First-principles data

[ωB97X-D3(BJ)] gaseous Sn(SH)⁺, singlet, cation of: (sulfanyl)tin: Sn–S distance = 2.326 Å